First-principles data

RPBE predicts that the (111) surface plane of C4CuNd2Ni (Pmm2) has an Ead of C using RPBE of 2.43 eV.
RPBE predicts that the (0001) surface plane of CaCu5-type Cu5Eu has an Ead of C using RPBE of 3.20 eV.
RPBE predicts that the (001) surface of EuFe2P2 (I4/mmm) has an Ead of C using RPBE of 2.41 eV, an Ead of O using RPBE of -1.25 eV and a difference in energy of adsorption (C minus O) at the GGA-RPBE level of 3.67 eV.
RPBE gives the (11-1) surface plane of Eu2InPd2 (C2/c) an Ead of C using RPBE of 3.39 eV.
RPBE gives the (111) surface plane of AuNi4Tm (F-43m) an Ead of C using RPBE of 1.87 eV, an Ead of O using RPBE of -0.59 eV and a difference in energy of adsorption (C minus O) at the GGA-RPBE level of 2.47 eV.
RPBE gives the (001) surface of CrMn3NiSb4 (Pm) an Ead of C using RPBE of 3.16 eV, a DFT-RPBE CO adsorption energy of -1.06 eV and an E_ads(C) − E_ads(CO) (RPBE) of 4.22 eV.
RPBE gives the (111) surface of HfPd2Pt (P4/mmm) an Ead of C using RPBE of 3.51 eV.
RPBE predicts that the (110) surface plane of Heusler CuRh2Sn has an Ead of C using RPBE of 1.82 eV.
RPBE gives the (100) surface plane of pyrite-type RhTe2 an Ead of C using RPBE of 4.25 eV, a DFT-RPBE CH3 adsorption energy of 1.09 eV and an E_ads(C) − E_ads(CH3) (RPBE) of 3.16 eV.
RPBE predicts that the (111) surface plane of CrB-type BNi has an Ead of C using RPBE of 2.88 eV, an Ead of O using RPBE of -0.27 eV and a difference in energy of adsorption (C minus O) at the GGA-RPBE level of 3.15 eV.
RPBE gives the (111) surface plane of Ge4In3Rh3 (Im-3m) an Ead of C using RPBE of 3.58 eV, a DFT-RPBE CH3 adsorption energy of 0.91 eV and an E_ads(C) − E_ads(CH3) (RPBE) of 2.67 eV.
RPBE gives the (0001) surface plane of BIn4Pt6 (R-3m) an Ead of C using RPBE of 4.03 eV, a DFT-RPBE CH3 adsorption energy of 0.80 eV and an E_ads(C) − E_ads(CH3) (RPBE) of 3.23 eV.
RPBE gives the (001) surface of LaRh2Ge2 (I4/mmm) an Ead of C using RPBE of 3.46 eV.
RPBE predicts that the (0001) surface plane of Ni2SbTe2 (P63mc) has an Ead of C using RPBE of 4.52 eV, a DFT-RPBE CH3 adsorption energy of 1.06 eV and an E_ads(C) − E_ads(CH3) (RPBE) of 3.46 eV.
RPBE gives the (10-10) surface of GdPd2Al3 (P6/mmm) an Ead of C using RPBE of 2.07 eV.
RPBE predicts that the (103) surface plane of ThCr2Si2-type As2Ni2Sm has an Ead of C using RPBE of 3.09 eV, an Ead of O using RPBE of 0.05 eV and a difference in energy of adsorption (C minus O) at the GGA-RPBE level of 3.04 eV.
RPBE predicts that the (11-21) surface of TbIrSn (P-62m) has an Ead of C using RPBE of 2.12 eV.
RPBE predicts that the (100) surface of YCuPb (F-43m) has an Ead of C using RPBE of 3.24 eV.